stannite copper zinc germanium sulfide (I-42m) was studied in PBEsol, where its cell volume per atom equals 18 Å³/atom.
Within HSE06, Ga5AsSb4 (R3m) (remark: doubtful: it includes the strain energy of another functional's geometry) is found to have a ΔEf of -0.3 eV per atom.
Within SG4, Ir2CuZn5 (I4/mmm) (on the lattice of Ni2CuZn5) is found to have an electronic density of states near the Fermi level (within about 0.2 eV) of 0.383 states/eV per atom.
Ca2SrWO6 (C2/m) was studied in r2SCAN+D3(BJ), where its lowest zone-center optical phonon frequency (negative if imaginary) equals -33.09 cm^-1, its mean electronic dielectric constant ε∞ equals 3.972 and its direction-averaged n(0) equals 1.993.
Within r2SCAN+SOC, Na2In3Br2Cl3 (Cm) (remark: doubtful) is found to have a conduction-band effective mass of 0.46 m0.
SrAg2PbS4 (I-42m) (+1.5% uniaxial strain along [100]) was studied in r2SCAN+SOC, where its electronic density of states near the Fermi level (within about 0.2 eV) equals 0.560 states/eV per atom.
Ti2Rh (I4/mmm) (-1% biaxial strain in the (100) plane) was studied in PBEsol, where its lowest zone-center optical phonon frequency (negative if imaginary) equals 180.6 cm^-1.
ZrAgSn (I4mm) (on the lattice of ZrAgAl) was studied in r2SCAN+D3(BJ)-ATM, where its electronic density of states near the Fermi level (within about 0.2 eV) equals 0.487 states/eV per atom, its average electron speed at the Fermi level equals 5.177 10⁵ m/s, its intraband plasma frequency ωp (isotropic average) equals 4.787 eV, its ωp (basal plane) equals 5.326 eV, its c-axis Drude plasma frequency equals 3.468 eV and its orientation-averaged ρλ product equals 12.79 10⁻¹⁶ Ω m².